Simulation summary

β-Si3N4(10-10), initially bare, with 2 N replaced by 3 O at 3.0 per nm², recoil ejection of Si from the surface, out-of-plane outward kick to Si, surface bonds 1 Si-N and 3 Si-O, 1.04 Å below the highest atom, 1.32 nm² cell, T 0 K | r2SCAN molecular dynamics (remark: not checked against measurements) | estimated outward kinetic energy of the ejected Si atom after a recoil of 22.08 eV 0.91 eV | estimated outward kinetic energy of the ejected Si atom after a recoil of 26.02 eV 5.37 eV